Sn-alloyed polar Pca2₁ Hf₀.₅Zr₀.₅O₂ with Sn on 6.25% of cation sites, (111) growth plane, 0% biaxial strain, disorder represented by a single quasi-random Hf₁₅Zr₁₅Sn₂O₆₄ supercell / r²SCAN+rVV10 / mean atomic charge of Sn from Bader analysis 2.60 e / mean atomic charge of Hf from Bader analysis 2.73 e / mean atomic charge of Zr from Bader analysis 2.69 e / mean atomic charge of O from Bader analysis -1.35 e
polar orthorhombic (Pca2_1) ZrO₂, Sn on 6.25% of cation sites, uncompensated O vacancies on 1.56% of O sites, cell and ions relaxed to zero stress, single Zr₃₀Sn₂O₆₃ SQS cell / r²SCAN+rVV10 / mean atomic charge of Sn from Bader analysis 2.03 e / mean atomic charge of Zr from Bader analysis 2.69 e / mean atomic charge of O from Bader analysis -1.34 e